{"compound": "ScMn2", "space_group": "Cmcm, no. 63", "method": "r²SCAN", "net magnetization [μB per atom]": 0.02}
{"compound": "RhAs4", "space_group": "P21/c", "method": "r²SCAN", "σ_abs/V for a small spherical nanoparticle in water at λ = 400–700 nm [μm²/μm³]": 8.6, "σ_abs/V for a small spherical nanoparticle in water at λ = 700–1350 nm [μm²/μm³]": 5.7}
{"compound": "C19H15NO5", "space_group": "P-1, no. 2", "method": "r2SCAN+rVV10", "hole mass 25° off [111] [m_e]": 12, "hole mass 5° off [10−1] [m_e]": 18}
{"compound": "Cs2ThU3O12", "space_group": "R-3m, no. 166", "method": "r2SCAN + SOC", "hole-band spin splitting [meV]": 0.00, "valence-band spin-splitting coefficient α [eV Å]": 0.00, "conduction-band spin splitting [meV]": 0.00, "conduction band spin splitting parameter α_c [eV Å]": 0.00}